Calculated properties

compound; symmetry; case; functional; remark; result
reactant complex (RC) for Si(OCH3)3(CH2CH2CH3) + SiH(OSiH3)3 → Si(OCH3)2(CH2CH2CH3)(Si(OSiH3)3) + CH3OH (gas phase); -; "singlet; second reactant: a molecular model of a hydride; surface modeled: silica"; PW6B95-D3(BJ)//ωB97X-D3(BJ); not checked against measurements; enthalpy at 298 K with respect to the infinitely separated reactants -36.6 kJ/mol
diamond cubic Si; -; S_Si–V_Si, charge -1, spin 1/2, about Cs symmetry, nucleus: Si with 4 Si at 2.36 Å, 4.09 Å from the atom with the most spin, mean of 2 alike; HSE06; sensitive to the k-mesh; "net unpaired spin inside the atomic Voronoi polyhedron 0.016 electrons; atomic s spin population ρs (PAW sphere) 0.002 electrons; PAW-sphere p spin population of the atom 0.005 electrons; atomic d spin population ρd (PAW sphere) 0.001 electrons"
wurtzite GaN; P6_3mc, No. 186; Ge_Ga–V_Ga, charge 0, spin 1, about C1 symmetry, nucleus: N with 3 Ga at 1.92 to 1.93 Å, 3.6 Å from the atom with the most spin; PBEsol on HSE06 geometries; -; "¹⁴N isotropic hyperfine coupling constant 12.3 MHz; dipolar hyperfine coupling T of ¹⁴N (A∥ = A_iso + 2T) 14.5 MHz; quadrupolar coupling constant CQ for nitrogen-14 2.36 MHz; net unpaired spin inside the atomic Voronoi polyhedron 0.642 electrons"
isolated neutral Si–I atom pair; -; lowest electronic state found, relative to the separate atoms; scalar-relativistic ωB97M-V; not checked against measurements; "interaction energy at a separation of 2 Å -1.189 eV; interaction energy at a separation of 2.2 Å -2.772 eV"
NbAl3; I4/mmm; (110) surface, outer planes as cut: AlNb/Al2/AlNb/Al2 at depths of 0.0/1.4/2.7/4.1 Å, axes: 3.8 × 3.8 × 8.6 Å; r2SCAN+rVV10//rev-vdW-DF2; not checked against measurements; E_vac − EF 4.3 eV
H-covered Ge(110); -; reaction H* + H* → H2(g) (recombinative desorption) at two bonded surface atoms (Ge-H and Ge-H), 1.36 nm² cell; HSE06-D3(BJ)//r2SCAN+rVV10 with a ωB97M-V cluster correction; r2SCAN+rVV10 missed its lab check on barriers; "activation energy 2.86 eV; reverse reaction barrier relative to the adsorbed product state 1.46 eV"
InGaZnO4 (amorphous, low density, 5.53 g/cm³); -; O atom (bonded to 2 In and 2 Zn at 1.90 to 2.33 Å), defect-free, quenched sample 6; r²SCAN; "such values missed their lab check; a learned potential made the glass"; "C_Q (e²qQ/h) of ¹⁷O 2.37 MHz; EFG asymmetry parameter η 0.47"
an O vacancy near the interface of amorphous Al2O3 on amorphous SiO2; -; 1.2 Å into the amorphous Al2O3 from interface 1, total charge +1, reaction: H in the O vacancy → the vacancy + H on a nearby anion; r²SCAN; "one path at one site in one model; an end point may not be fully relaxed; may include a change elsewhere in the stack; only H's modes are counted; not checked against measurements"; "vibrational zero-point term in the forward activation barrier for ¹H -0.052 eV; zero-point energy correction to the forward activation energy, with deuterium -0.037 eV; zero-point energy correction to the reverse barrier for hydrogen -0.135 eV; ΔE_ZPE,rev (D) -0.095 eV; zero-point energy contribution to ΔE of reaction, with hydrogen 0.083 eV; change in reaction energy due to zero-point energy, deuterated 0.059 eV"
Au; Fm-3m, No. 225; isolated 1.43 nm thick (111) slab, 6 atomic layers, 300 K, current along [10-1]; r²SCAN; not checked against measurements; "width-normalised Sharvin conductance GSh/W 16.9 G₀/nm; area-normalized ballistic conductance 0.916 ×10¹⁵ S/m²; (G_bal/A)/(G_bal/A)_bulk 1.02; σ/σ_bulk (same constant τ) 0.983"
a free-standing (111) film of 5 cation layers cut from monoclinic (P21/c) ZrO2; -; with 1 H2O taken up on each face per 49 Å² cell; r2SCAN+rVV10; "not checked against measurements; sensitive to the arrangement of H; the k-mesh can miss a band edge"; "ionisation potential averaged over the two faces 7.02 eV; electron affinity χ (two-surface average) 2.73 eV; theoretical band-gap energy (counting any surface states) 4.3 eV"
MgO; Fm-3m, No. 225; N_O defect, charge +2, spin 1/2, about C2v symmetry; PBEsol on HSE06 geometries; this charge is never the stable one; "total magnesium spin population 0.05 electrons; total nitrogen spin population 0.64 electrons; total oxygen spin population 0.31 electrons"
S_Ir in Ir(111) (site depth 4.4 Å); -; -; r2SCAN+rVV10 on rescaled rev-vdW-DF2 geometries; the same calculation in rev-vdW-DF2 missed its lab check on pure metals; energy to replace one iridium atom with sulfur, using gaseous H2S minus H2 as the source and solid iridium as the sink 2.64 eV
gas-phase reaction Mo(CO)5 + Si(OH)(NH2)3 → MoH(OSi(NH2)3)(CO)5; -; "second reactant: a molecular model of a silanol on nitride; surface modeled: silicon nitride"; transition-state theory with Eckart tunneling on ωB97M-V//ωB97X-D3(BJ); "not checked against measurements; the pair has a much lower bound form, so the molecule may stay on the site instead"; "log10 of the per-collision reaction probability at 100 °C in the high-pressure limit -16.5; log10 of the per-collision reaction probability at 200 °C in the high-pressure limit -14.4; log10 of the per-collision reaction probability at 300 °C in the high-pressure limit -12.9; log10 of the per-collision reaction probability at 400 °C in the high-pressure limit -11.9"
the gas-phase dissociative ionization e⁻ + SiCl2BrI → SiCl2I⁺ + Br + 2 e⁻; -; -; B2GP-PLYP-D3(BJ)//ωB97X-D3(BJ); not checked against measurements; thermodynamic threshold (T = 0 K) 11.31 eV
4H-SiC; P6_3mc, No. 186; Pt_i defect, net spin 1 μB at charge +1 and 0 μB at charge 0; r2SCAN + one-dimensional multiphonon theory with HSE06 coupling; "other routes probably dominate; such values missed their lab check badly, and real capture can be far faster"; direct multiphonon electron capture cross-section at 300 K, charge state +1 1.9e-20 cm²
Ti2AlC; P6_3/mmc, No. 194; Cu_Al defect; PBEsol on r2SCAN geometries; not checked against measurements; solution energy of Cu relative to bulk Cu and bulk Al 1.50 eV
the aqueous cleavage of the Si-O bond of Si(OH)2F-OSiH3 (a cluster model of SiO2) by water (helped by ethylenediamine); -; 3 further explicit waters, etchant at 1 mol/L, associative path; PBE0-D3(BJ)/SMD//B3LYP-D4; "this method missed its lab check; the change with temperature is unreliable"; common logarithm of the transition-state theory (TST) rate per bond per second in 1 molar etchant at 80 °C 5.5
Ta(CH2)* → Ta* + CH2* on the Si-terminated (10-12) surface of TaSi2; -; -; harmonic transition-state theory on RPBE//rev-vdW-DF2; "the surface itself rearranges; the barrier may be too low, as DFT didn't follow the whole path"; log10 of the reverse rate constant in s⁻¹ at 300 °C, per site at unit coverages 6.1
the reaction cyclo[CH2CH2CH2CH2CH2CH2]* → cyclo[CH2CH2CH2CH2CH2CH]* + H* on Si-terminated tetragonal MoSi2(112); -; -; r2SCAN+rVV10//rev-vdW-DF2; not checked against measurements; ΔrE for separately adsorbed species -0.89 eV
silanol-terminated SiO2 (α-cristobalite, (101) face) with 4.9 single ≡Si–OH sites per nm²; -; "C atom (in C6H16HfN2; bonded to 2 H, N and C; one of 2 alike) of the adsorbed product of the step O-H* + O-Hf(NEtMe)3* → (O)2Hf(NEtMe)2* + HNEtMe (earlier: Hf(NEtMe)4 binds at O-H and loses NEtMe as HNEtMe), coverage 0.61 per nm²"; PBEsol ΔSCF on r2SCAN+rVV10 geometries; "not checked against measurements; the product may have lower forms"; C 1s XPS peak shift in binding energy, referenced to C with bonds to 2 H, N and C in Hf(NEtMe)4 vapour 0.32 eV
atomic O adsorbed on Rh(111) precovered with 1.9 (Cp) per nm²; -; 1.57 nm² cell; rev-vdW-DF2; -; "Bader charge on the adsorbate (net) -0.79 e; adsorption-induced work function shift Δφ 0.07 eV; top harmonic vibrational frequency of the adsorbed species 478 cm^-1"
a-HfO2 on a-SiO2; -; "Si atom (bonded to 1 H at 1.59 Å and 4 O at 1.64 to 1.81 Å; bonded to the added H; 2.4 Å into the amorphous SiO2 from the interface) at interstitial H (charge -1; 0.9 Å into the amorphous SiO2 from the interface) in a stack"; PBEsol ΔSCF on HSE06 geometries; "atoms' shifts narrowly missed their lab check; one small model of the interface; the frozen core made Si's shifts 12% too large in test molecules; not converged with the cell's size"; "Si 2p binding energy shift with respect to the same atom without the defect -0.32 eV; contribution of initial-state effects to the silicon 2p XPS shift compared with the same atom without the defect -0.11 eV"
a-HfO2 (6.7 OH/nm²); -; "reaction O-H* + Hf(MeCp)2Me(OMe) → O-Hf(MeCp)2(OMe)* + CH4 (Hf(MeCp)2Me(OMe) = methoxo(methyl)bis(methylcyclopentadienyl)hafnium) at a full inhibitor layer of aniline (bound by aniline + OH* → C6H6N* + H2O; 4.2 per nm²), less one molecule per cell,, 1.19 nm² cell, gas at 10 Pa"; transition-state theory on HSE06-D3(BJ)//r2SCAN+rVV10; "not checked against measurements; a surface atom is drawn up, over an unknown barrier; an unconfirmed saddle; one patch of a glass that a learned potential made; with estimated vibrations"; base-10 logarithm of the unimolecular rate constant from the adsorbed state in s⁻¹ at 250 °C -13.6
the reaction CH3CHO* + O* → CH2CHO* + OH* on Ru(0001); -; -; optB88-vdW//rev-vdW-DF2; not checked against measurements; ΔrE for separately adsorbed species 0.34 eV